Calculated properties

formula & system & method & remark & transition level above valence band of amorphous Si3N4 (-1/-2) [eV] \\
\hline
Si dangling bond (backed by two N and one O) with Al in place of the Si near the interface of SiO2 on Si3N4 & in the amorphous Si3N4, 0.7 Å away from interface 2 & TASK & one site in one model; one charge is only metastable; the glass itself may hold the carrier; the same calculation in HSE06 missed its lab check & 4.78 \\